r2SCAN meta-GGA predicts that a bromine substitutional on tellurium (BrTe) in La3STe2 (P-3m1) (substituted fraction x = 1/8) has a density of states within about 0.4 eV of the Fermi level of 0.647 states/eV per atom.
HSE06 hybrid DFT predicts that an antimony substitutional on tellurium (SbTe) in ordered ZnSe0.75Te0.25 (Amm2) (substituted fraction x = 1/4) (remark: doubtful) has a substitution energy of 1.99 eV.
r2SCAN meta-GGA gives the (110) Fe2Ir3Zn surface (P4/mmm) (film 3.8 angstroms in thickness) a net magnetic moment of 1.44 μB per atom.
r2SCAN+D3(BJ)-ATM gives a phosphorus substitutional on oxygen (PO) (4-fold site) in calcium metagermanate perovskite (Pnma) (substituted fraction x = 1/24) a substitution energy of 8.02 eV.